## a-Si₃N₄ with 4.3 NH₂/nm² and 4.3 NH/nm², MoF6 adsorbed on a full inhibitor layer of acetic acid (bound by AcOH + NH2* → C2H3O2* + NH3; 4.3 per nm²), 1.16 nm² cell
r2SCAN+rVV10 results
remark: not checked against measurements; one patch of a glass that a learned potential made; the slab has a lower form
adsorption energy of the intact molecule, negative when bound: -0.59 eV

## hexagonal close-packed ruthenium, Nb–vacancy pair moving on the Ru sublattice, path: the lowest for long-range travel
RPBE results
remark: a rival form or path lies close; the same calculation in PBEsol missed its lab check
migration volume ΔVm = ∂Em/∂P: 3.1 Å3
slope of migration energy vs. tensile biaxial strain in the (001) plane: -70 meV/%
(∂Em/∂ε)_min over orientations, uniaxial stress along [100], tension positive: -62 meV/%
maximum strain derivative of the migration barrier over orientations, uniaxial stress along [100] (tensile strain positive): 27 meV/%

## gaseous PhSH, name: benzenethiol
ωB97M-V//ωB97X-D3(BJ) results
vertical IP: 8.32 eV
adiabatic ionization potential: 8.19 eV

## gaseous Cu(OtBu), name: (tert-butoxo)copper
ωB97X-D3(BJ) results
zero-point energy correction: 3.409 eV

## Si₀.₅Ge₀.₅(100) with coadsorbed OH (on every dimer Si) and H (on every dimer Ge) in an alternating-side pattern along the row, etch step (*Ge)(*GeH)(*Si)Si(OH) + HF(g) + H2O(g) → (*Ge)(*GeH)SiF(OH) + *SiH + H2O(g) (HF breaking the Si-Si back bond, with H2O as the proton's relay), at the Si that starts bonded to O at 1.66, Si at 2.36, Ge at 2.40 and Ge at 2.47 Å, whose 2.36 Å bond breaks, 1.22 nm² cell
r2SCAN+rVV10 results
remark: one random arrangement of the alloy; other bonds change too
ΔE_ZPE, adsorbed reactant to TS: -0.15 eV
ΔE_ZPE of the transition state vs. separated reactants: 0.05 eV
zero-point correction ΔE_ZPE to the energy of reaction from isolated reactants to isolated products: 0.03 eV

## peroxide center from intrinsic hole trapping (q = +2) in amorphous indium-gallium-zinc oxide with a metal atom ratio of 3:2:1, on atoms within a few Å of an O site at the top of the valence band, originally bonded to Zn at 1.89 Å, Zn at 1.95 Å, In at 2.00 Å
HSE06 (relaxed in HSE06) results
remark: a learned potential made the glass; not checked against measurements, and a related check on crystals missed; one site in one model; a lower form of another sort isn't counted
defect correlation energy U_eff: -0.90 eV

## clean α-Al₂O₃(0001) surface, C atom (bonded to 3 H and N; C-N 1.47 Å; one of 5 alike) of intact adsorbed ZrCp(NMe2)3, coverage 0.73 per nm²
r2SCAN ΔSCF on r2SCAN+rVV10 geometries results
remark: its lab check passed, but had no case like this; partly dissociated, with a bond stretched by over 18%; at best metastable, as a reacted form is lower
binding energy Eb of the carbon 1s level with respect to the vacuum level of the surface without adsorbates (calibrated to one measured line): 290.44 eV

## Ge1 Rh1 Zr1 (space group Pnma), r2SCAN structure, axes b < a < c
PBEsol + Boltzmann transport with a constant mean free path results
remark: the same calculation in r2SCAN missed its lab check
normal Hall coefficient at 295 K (low field along a, negative for n-type conduction): -0.902 ×10⁻¹⁰ m³/C
weak-field ordinary Hall coefficient at 295 K with the magnetic field along the b axis: 1.86 ×10⁻¹⁰ m³/C
initial slope dρ_H/dB of the ordinary Hall resistivity at 295 K for B ∥ c (negative if electron-like): 1.80 ×10⁻¹⁰ m³/C
orientationally averaged weak-field ordinary Hall coefficient at 295 K: 0.920 ×10⁻¹⁰ m³/C

## Si_Zr at the 180° domain wall on (100) in polar orthorhombic ZrO₂ (space group Pca2_1), with the tetragonal pattern reversed and the polar layers in register, charge 0, defect at (0, 0, 0) of the non-polar parent's cell, one defect per 51 Å² of wall
r2SCAN+rVV10 results
remark: not checked against measurements; the defect partly reverses its neighbours; the two domains differ here, though by symmetry they shouldn't; the wall slides freely from some places
defect–domain-wall binding energy (positive = attractive): -0.113 eV

## Ni1 Pd1 Te1 (space group Pnma), r2SCAN structure, axes b < c < a
HSE06 hybrid DFT results
Sharvin conductance per unit area through the (111) plane: 0.498 ×10¹⁵ S/m²

## gas-phase ligand-exchange reaction Si(OCH₃)₄ + BH₃ → SiH(OCH₃)₃ + BH₂OCH₃
ωB97X-D3(BJ) results
r(Si–H) for the bond formed in the first product: 1.48 Å
Mayer bond index for the Si-H bond formed in the first product: 0.97
Hirshfeld charge of Si in the first product: 0.50 e
d(B–O) of the new bond in the second product: 1.34 Å
Mayer bond order (MBO) of the newly formed B–O bond in the second product: 1.38
Hirshfeld charge at the B center of the second product: 0.19 e

## silicon–fluorine bond hydrolysis in Si(OH)₃-F by liquid water, 3 further explicit waters, in pure water, associative path
DLPNO-CCSD(T)/CBS//B3LYP-D4 plus ωB97M-V/SMD solvation results
remark: this method missed its lab check
Gibbs free energy of association of the separated reactants into the reactant complex at 25 °C: 10.7 kJ/mol
first transition-state Gibbs energy referenced to infinitely separated reactants (silicon–oxygen bond formation and 2 hydrogen transfers, 25 °C): 70.9 kJ/mol
free energy of the adduct intermediate relative to the isolated reactants at 25 °C: 55.9 kJ/mol
ΔG of TS2 vs. separated reactants (Si–F cleavage, 25 °C): 88.1 kJ/mol
G(product complex) − G(separated reactants) at 25 °C: 35.7 kJ/mol